Simulation summary

With r²SCAN, we obtain for Li₂BaSiS₄ (I4̄2m) a reflectance at 58.4 nm by TDDFT of 10.2 %, a reflectance at 30.4 nm by TDDFT of 0.30 %, a depth of absorption at 58.4 nm by TDDFT of 12.3 nm and a depth of absorption at 30.4 nm by TDDFT of 160.1 nm. With DEVSIM and ngspice, from AMSET on HSE06's bands, we obtain for wurtzite GaAs (level: amset-hse06, length: 16, thickness: 5, oxide: 1, gates: 2, supply: 0.7, off: -8) a delay of one stage of the ring of 3.1 ps and an energy that one stage of the ring takes in a cycle of 3.37 fJ. With AMSET without the carriers' screening of phonons (r²SCAN's bands fitted to HSE06's, with spin-orbit coupling), we obtain for ordered Cd₀.₅Zn₀.₅Te (R3m) (temperature: 600, bands: hse06, carriers: holes, doping: 19) a Seebeck coefficient with 10¹⁹ holes per cm³ at 600 K by AMSET of 351 μV/K, a peak power factor with holes at 600 K by AMSET of 11.5 μW/(cm K²), a peak power factor with holes at 600 K by AMSET along the best axis of 12.8 μW/(cm K²), a ratio of the best axis's peak power factor with holes at 600 K by AMSET to the worst axis's at that doping of 1.4 and a peak figure of merit with holes at 600 K for an assumed lattice of 0.44. Calculations on Ba₃La₂Ge₂S₄ (R3̄m) with r²SCAN+rVV10 yield a volume of 28.1 Å³ per atom. Calculations on Al₂GeTe (I4̄2d) (temperature: 300) with r²SCAN+rVV10 yield a lattice thermal conductivity in its best direction at 300 K by the Boltzmann equation in r2SCAN of 23.45 W/(m K), a mean lattice thermal conductivity with one isotope of each element at 300 K by the Boltzmann equation in r2SCAN of 24.03 W/(m K), a share of the heat-carrying phonons' scattering that is by four-phonon collisions at 300 K by the Boltzmann equation in r2SCAN of 9.4 %, a free path beyond which half of the heat is carried at 300 K by the Boltzmann equation in r2SCAN of 358.3 nm, a lattice thermal conductivity along a at 300 K by the Boltzmann equation in r2SCAN of 23.45 W/(m K) and a lattice thermal conductivity along b at 300 K by the Boltzmann equation in r2SCAN of 23.45 W/(m K). With r²SCAN+rVV10, we obtain for the (001) face of La₂ZrS₅ (Pnma) an ionization energy of 6.18 eV. Calculations on NdScTe₆ (C2/m) with r²SCAN+rVV10 yield a width of the hyperbolic range of photon energy of 1.55 eV, a chroma C* of 4, a lightness L* of 74, a redness a* of -3, a yellowness b* of 2 and a least plasma energy over polarisations of 0.61 eV. Calculations on ErHgSn (P6₃/mmc) with r²SCAN (remark: 4f levels left out) yield a calculated band gap of 0.00 eV.